{"formula": "the gas-phase abstraction Ir(acac)3 + H → Ir(CH3C(O)CHC(CH2)O)(acac)2 + H2", "case": "acac: acetylacetonate", "xc": "ωB97M-V//ωB97X-D3(BJ)", "Eckart transmission coefficient for the highest-energy transition state at 100 °C": 4.6, "Eckart transmission coefficient for the highest-energy transition state at 200 °C": 2.5, "Eckart transmission coefficient for the highest-energy transition state at 300 °C": 1.9, "Eckart transmission coefficient for the highest-energy transition state at 400 °C": 1.6}
{"formula": "Na adatom on freestanding 1H-MoS2 (monolayer, ε = 6% biaxial tension) with one S vacancy on each side, nearest to each other", "case": "adsorption site, 79-atom periodic sheet", "xc": "HSE06+rVV10 on r²SCAN+rVV10 geometries", "highest occupied molecular orbital (HOMO) energy with respect to the vacuum on the atom's side of the sheet [eV]": -5.67, "energy of the lowest unoccupied state referenced to the atom-side vacuum level [eV]": -4.83}
{"formula": "SiO2 on Si(001) (model 3)", "case": "Si dangling bond (backed by three Si, a centre of the Pb family) with As in place of the Si near the interface, 0.9 Å into the Si from interface 1", "xc": "HISS", "remark": "one site in one model; not checked against measurements", "passivation reaction energy (negative if exothermic) exchanging atoms with grey As and Si (Fermi level at mid-gap of Si) [eV]": -1.62}
{"formula": "InAl3As4", "sg": "P-43m", "case": "interstitial B, an ordered alloy", "xc": "r2SCAN", "remark": "the spin is unsure; a lower state may be missing", "N_unpaired (q = +3)": 0.0, "N_unpaired (q = +1)": 0.0, "N_unpaired (q = 0)": 1, "N_unpaired (q = -1)": 0.0, "local magnetic moment on the B atom in charge state 0, within its PAW sphere [μB]": 0.28}
{"formula": "monoclinic HfO2", "sg": "P2_1/c, no. 14", "case": "Cu_{i}-Sr_{Hf} complex, charge +2, spin 1/2, about C1 symmetry, nucleus: Hf with 7 O at 2.01 to 2.33 Å, 2.08 Å from the atom with the most spin", "xc": "HSE06", "Voronoi spin population of the atom [electrons]": -0.014, "PAW-sphere s spin population of the atom [electrons]": -0.001, "atomic p spin population ρp (PAW sphere) [electrons]": -0.001, "d contribution to the site's PAW-sphere spin magnetisation [electrons]": -0.013}
{"formula": "α-cristobalite SiO2(101) with 4.9 single silanols per nm²", "case": "reaction O-Zr(NEtMe)3* + H2O + H2O → O-Zr(NEtMe)2(OH)* + HNEtMe + H2O (co-reactant's ligand exchange; following O-H* + Zr(NEtMe)4 → O-Zr(NEtMe)3* + HNEtMe; the grafted Zr is bonded to one O and one OH of the surface), 1.63 nm² cell", "xc": "r²SCAN+rVV10", "remark": "other bonds change too", "change in zero-point energy from the adsorbed initial state to the transition state [eV]": -0.07, "ZPE(TS) − ZPE(separated reactants) [eV]": 0.15, "zero-point vibrational energy (ZPVE) correction to the energy of reaction, from separated reactants to separated products [eV]": 0.16}
{"formula": "amorphous In-Ga oxide (In:Ga = 1:1)", "case": "H atom (of a hydroxyl; nearest O at 1.110 and 1.260 Å; its O has Ga at 1.83 Å (which has 4 O), In at 2.16 Å (6 O), In at 2.26 Å (7 O)) at interstitial H (charge +1; as a hydroxyl; nearest metals Ga at 2.4 Å, Ga at 2.5 Å, In at 2.6 Å, In at 2.6 Å and In at 2.7 Å)", "xc": "HSE06 on r²SCAN geometries", "remark": "such values missed their lab check, which had only other elements; a learned potential made the glass", "²H C_Q [MHz]": 0.053, "quadrupole asymmetry parameter η": 0.22}
{"formula": "rhombohedral Sb2Te3", "sg": "R-3m, no. 166", "case": "Sn_{Te}, at the 6c position, 3 × Sb at ⟨d⟩ = 3.00 Å, Δμ = 0 for every species exchanged, relative to its elemental phase", "xc": "HSE06", "remark": "an unsure finite-size correction; a lower state may be missing; not checked against measurements", "formation energy in the 0 charge state with the Fermi level at the valence band maximum [eV]": 0.97}
{"formula": "unsupported MgO(100) film (NaCl structure, Fm-3m, 7 cation layers)", "case": "p(3×3), clean surfaces, 1 Zn on Mg sites per 79 Å², dopants in the central layers", "xc": "one-shot HSE06 on r²SCAN+rVV10 orbitals and geometries", "remark": "not checked against measurements", "solution energy (taking up wurtzite ZnO and giving off rock-salt MgO) [eV per Zn]": 0.232}
{"formula": "amorphous In-Ga-Zn oxide (In:Ga:Zn = 2:1:3)", "case": "Zn atom (bonded to 5 O; 3.50 Å from the defect) at an O vacancy (charge +2; the missing O was bonded to 1 In, 1 Ga and 2 Zn; nearest metals Zn at 2.2 Å, Ga at 2.3 Å, Zn at 2.4 Å, In at 2.6 Å and Zn at 3.4 Å)", "xc": "r2SCAN", "remark": "not checked against measurements; a learned potential made the glass; without the cell's charged background, about 0.2 eV higher per unit of positive charge; with the core hole its sign may differ", "Zn 1s binding energy shift in the initial-state approximation, relative to the Zn mean in the pristine film [eV]": -0.23, "Zn 1s BE shift (initial state only, same atom, defective minus pristine) [eV]": 0.01}
{"formula": "CSi", "sg": "P6_3mc, no. 186", "case": "B4 structure, fully relaxed (pure) shear in the (10-10)[-12-10] system", "xc": "r2SCAN", "ΔV/V0 at shear strain γ = 21% [%]": -0.2, "ΔV/V0 at shear strain γ = 24.5% [%]": -0.5, "ΔV/V0 at shear strain γ = 28% [%]": -1.1, "ΔV/V0 at shear strain γ = 31.5% [%]": -1.8, "ΔV/V0 at shear strain γ = 35% [%]": -2.9}
{"formula": "MgO", "sg": "Fm-3m", "case": "B on O's site", "xc": "r2SCAN", "remark": "the spin is unsure", "local magnetic moment on the B atom in charge state +4, within its PAW sphere [μB]": 0.00}
{"formula": "gallium zinc oxide (amorphous, 2 Ga per 1 Zn)", "case": "O atom (bonded to 2 Ga and 1 Zn; 3.68 Å from the defect) at an O vacancy (charge +2; the missing O was bonded to 2 Ga and 1 Zn; nearest metals Ga at 1.9 Å, Ga at 2.2 Å, Zn at 2.5 Å, Ga at 3.4 Å and Ga at 3.5 Å)", "xc": "r2SCAN", "remark": "not checked against measurements; a learned potential made the glass; without the cell's charged background, about 0.2 eV higher per unit of positive charge; with the core hole its sign may differ", "O 1s binding energy shift in the initial-state approximation, relative to the O mean in the pristine film [eV]": -0.63, "O 1s BE shift (initial state only, same atom, defective minus pristine) [eV]": -0.43}
{"formula": "atomic N on the (111) facet of Rh precovered with 2.5 N,N′-dimethylacetamidinate ligands per square nanometre", "case": "1.57 nm² cell, Me-amd: N,N'-dimethylacetamidinate", "xc": "rev-vdW-DF2", "nearest-neighbour N_ads–Rh_surf distance [Å]": 1.91}
{"formula": "CH3 on Al/Co-terminated CoAl(110) in the presence of preadsorbed cobalt (17.6 × 10¹⁴ atoms/cm²)", "case": "supercell area of 0.91 nm²", "xc": "r²SCAN+rVV10//rev-vdW-DF2", "remark": "the same calculation in rev-vdW-DF2 missed its lab check on clean surfaces; the energy of spin polarization is rev-vdW-DF2's; the slab's lower magnetic state isn't used", "adsorption energy ΔE_ads (exothermic negative) [eV]": -2.62}
{"formula": "3C-GaP", "case": "Zn_{Ga}-Zn_{Ga} complex, charge -1, spin 1/2, about C2v symmetry, nucleus: P with 3 Ga at 2.34 to 2.36 Å and 1 Zn at 2.39 Å, 3.82 Å from the atom with the most spin, mean of 2 alike", "xc": "HSE06", "remark": "probably depends on the cell's size; the isotropic part lacks core polarization", "isotropic ³¹P hyperfine coupling constant [MHz]": 55.6, "³¹P anisotropic hyperfine coupling constant b (A∥ = a + 2b) [MHz]": 37.8}
{"formula": "AlSb (F-43m) with Ge replacing 1.56% of the Sb atoms (2.7×10²⁰ cm⁻³)", "case": "periodically arranged neutral impurities, cell dimensions from r2SCAN+rVV10 for the undoped crystal, no spin-orbit interaction", "xc": "TASK on r²SCAN geometries", "remark": "not checked against measurements", "E_VBM − EF (pristine host, rigid bands, equal hole concentration) [eV]": 0.115, "D(EF) for rigid bands of the pure host at matched hole density [per eV per cm³]": 3.5e+21}
{"formula": "cassiterite (O2Sn)", "case": "Ni_{i}, q = +2, S = 2/2, n_def = 1×10²⁰ cm⁻³, without phonon–carrier scattering, orientational average", "xc": "HSE06 (partly with r²SCAN force constants) + T-matrix and Boltzmann transport", "remark": "the same calculation in r2SCAN missed its lab check on dopants that give free carriers; the defect's scattering is probably a little low; leaves out scattering by the defect's spin or reorientation", "κL at 200 K [W m-1 K-1]": 48.5, "κL at 400 K [W m-1 K-1]": 25.4, "κL at 600 K [W m-1 K-1]": 17.4}
{"formula": "NiSi", "sg": "Pnma, no. 62", "case": "Cd in solid solution, Δμi ≤ 0 and vacancy E_f ≥ 0 as the only bounds on the rich limits, no limits from other compounds", "xc": "r2SCAN", "remark": "this method missed its lab check; this route is in doubt", "Q (V_Si mechanism, equilibrium, Ni-rich, from the most stable site) [eV]": 2.14, "equilibrium activation energy Q for diffusion via Si vacancies in the Si-rich limit, measured from its lowest-energy site [eV]": 3.09}
{"formula": "ordered Ga0.75Al0.25P", "sg": "P-43m, no. 215", "case": "Mn_{Ga}, ordered compound, μi set to the pure elements", "xc": "rev-vdW-DF2 with HSE06 band edges", "remark": "not checked against measurements", "formation energy with the Fermi level at midgap [eV]": 1.09, "thermodynamically stable charge state at EF = E_VBM + Eg/2 [e]": -1}
{"formula": "Ag substituting for Rh at the Σ5 (310)[001] symmetric tilt grain boundary in RhAl with the CsCl structure", "case": "energetically preferred site, 0.84 nm² of boundary area per solute atom", "xc": "r2SCAN", "d_min(Ag-Al) at the Ag solute [Å]": 2.59, "d_min(Ag-Rh) at the Ag solute [Å]": 2.59, "Voronoi volume of the Ag solute [Å³]": 15.5}
{"formula": "amorphous 5:1:6 indium-gallium-zinc oxide", "case": "O atom (bonded to 2 In and 1 Ga; 3.50 Å from the defect) at interstitial H (charge +1; as a hydroxyl; nearest metals Ga at 2.6 Å, In at 2.7 Å, In at 2.8 Å, In at 2.9 Å and Zn at 3.3 Å)", "xc": "r2SCAN", "remark": "such values missed their lab check; a learned potential made the glass", "C_Q(¹⁷O) [MHz]": 3.93, "quadrupole asymmetry parameter η": 0.50}
{"formula": "O interstitial near the o-Hf0.5Zr0.5O2(100)/a-SiO2 interface", "case": "1.6 Å into the orthorhombic Hf0.5Zr0.5O2 from interface 2, bonded to 2 Hf + 1 O + 1 Zr at charge +2, bonded to 1 Hf + 2 Zr at charge -2", "xc": "HSE06", "remark": "one site in one model; a metastable level; includes a wider rearrangement of the stack; the defect moves or rebonds away from this site; this method missed its lab check; includes rebonding", "vertical -1→-2 CTL above the VBM of o-Hf0.5Zr0.5O2 [eV]": 3.49, "lattice relaxation energy following the vertical -1 → -2 transition [eV]": 2.07, "total mass-weighted displacement, -1/-2 [amu^½ Å]": 11.2}
{"formula": "amorphous In-Ga-Zn oxide (In:Ga:Zn = 3:1:2)", "case": "hydroxyl's O at interstitial H (charge +1)", "xc": "LAK on r²SCAN geometries", "remark": "such values missed their lab check; a learned potential made the glass; some sites aren't minima in HSE06; some sites include a lasting rearrangement of the glass", "mean absolute nuclear quadrupole coupling constant C_Q of oxygen-17 across 29 sites [MHz]": 5.66, "min abs(C_Q) of ¹⁷O over 29 sites [MHz]": 2.82, "¹⁷O NMR quadrupolar coupling magnitude abs(C_Q), highest of 29 sites [MHz]": 7.15, "1σ width of the distribution of oxygen-17 quadrupolar coupling (C_Q) magnitudes over 29 sites [MHz]": 0.96, "site-averaged magnitude of C_Q for ¹⁷O coordinated to 2 In and 1 Zn (9 sites) [MHz]": 5.60}
{"formula": "gaseous CrCp(CO)(NO)", "case": "name: carbonyl(cyclopentadienyl)(nitrosyl)chromium", "xc": "G0W0@ωB97X-D3(BJ)//ωB97X-D3(BJ)", "remark": "not checked against measurements; spin-contaminated", "binding energy of occupied level 7 counted down from the HOMO, degenerate levels counted once [eV]": 9.4, "binding energy of occupied level 8 counted down from the HOMO, degenerate levels counted once [eV]": 10.0, "binding energy of occupied level 9 counted down from the HOMO, degenerate levels counted once [eV]": 13.5, "binding energy of occupied level 10 counted down from the HOMO, degenerate levels counted once [eV]": 13.8, "binding energy of occupied level 11 counted down from the HOMO, degenerate levels counted once [eV]": 14.0, "binding energy of occupied level 12 counted down from the HOMO, degenerate levels counted once [eV]": 14.2}
{"formula": "amorphous 10:1:1 indium-gallium-zinc oxide", "case": "O atom (bonded to 3 In and 1 Ga; 2.98 Å from the defect) at an O vacancy (charge +2; the missing O was bonded to 4 In; nearest metals In at 2.2 Å, In at 2.4 Å, In at 2.7 Å, In at 2.8 Å and In at 3.5 Å)", "xc": "r2SCAN", "remark": "such values missed their lab check; a learned potential made the glass", "C_Q(¹⁷O) [MHz]": -2.68, "quadrupole asymmetry parameter η": 0.57}
{"formula": "amorphous 3:2:1 indium-gallium-zinc oxide", "case": "O atom (bonded to 3 In and 1 Zn; 3.91 Å from the defect) at an O vacancy holding two H (charge +2; as one H on metal and a hydroxyl; the missing O was bonded to 1 In, 1 Ga and 1 Zn; nearest metals Zn at 1.9 Å, Ga at 1.9 Å, In at 2.3 Å, Ga at 3.3 Å and In at 3.7 Å)", "xc": "LAK on r²SCAN geometries", "remark": "such values missed their lab check; a learned potential made the glass; the sign means little, as η is near 1", "C_Q(¹⁷O) [MHz]": 2.30}
{"formula": "Si(100)-(2×1):H with one H bonded to each Si of every dimer", "case": "band of the antisymmetric C-H stretch of CH3 bonded to C (12 modes per cell) at the reacting site after the step Si-H* + Mo(NtBu)2(NMe2)2 → Si-Mo(NtBu)2(NMe2)* + HNMe2, 1.2 nm² surface cell", "xc": "r²SCAN+rVV10", "remark": "the product may have lower forms", "harmonic band position averaged over modes with intensities as weights [cm-1]": 3099, "anharmonic wavenumber ν̃_anh (Morse approximation) [cm-1]": 2972, "harmonic frequency of the deuterated isotopologue (D replacing H) [cm-1]": 2295}
{"formula": "layered hexagonal phase of GaN containing magnesium at 4.17% and germanium at 4.17% of the cation sites, constrained to stay flat", "case": "zero pressure, one Ga44Mg2Ge2N48 SQS", "xc": "r²SCAN+rVV10", "remark": "not checked against measurements", "energy difference from the wurtzite phase, E − E_wurtzite [meV per formula unit]": 469.0}
{"formula": "aqueous-phase reaction of H2O with SiF3-SiH(SiH3)2 (Si cluster model) that breaks the Si-Si bond", "case": "3 additional explicit water molecules, pure water, associative mechanism", "xc": "ωB97M-V/C-PCM//B3LYP-D4", "remark": "this method missed its lab check; the change with temperature is unreliable", "log10 of the Eyring rate constant per bond (s⁻¹) in pure water at 80 °C": -2.5, "log10 of the Eyring rate constant per bond (s⁻¹) in pure water at 160 °C": -1.2}
{"formula": "the gas-phase ligand exchange SiF4 + SiH2Cl2 → SiHF3 + SiHCl2F", "xc": "ωB97X-D3(BJ)", "length of the reacting Si–F bond in the first reactant [Å]": 1.57, "MBO(Si–F) for the reacting bond in the first reactant": 1.20, "Si partial charge in the first reactant (Hirshfeld scheme) [e]": 0.69, "bond distance d(Si–H) (reactant 2, reacting bond) [Å]": 1.47, "Mayer bond order of the second reactant's reacting silicon–hydrogen bond": 0.94, "Si Hirshfeld charge (reactant 2) [e]": 0.35}
{"formula": "θ-Al2O3", "case": "Hf_{Al}, charge 0, spin 1/2, on the Al site with 6 O at a mean 1.93 Å, about Cs symmetry, nucleus: Al with 6 O at 1.84 to 2.00 Å, 4.39 Å from the atom with the most spin", "xc": "PBEsol on HSE06 geometries", "remark": "the sign means little, as η is near 1", "²⁷Al CQ [MHz]": 4.19}